Calculated properties

Compound; Space group; System; Functional; Average DOS within approximately ±0.4 eV of the Fermi level [states/eV per atom]
SnGa3Au4Ba2; C222; In incorporated on the Au sublattice (site 2 of 3), 1-in-12 replacement; r2SCAN; 0.456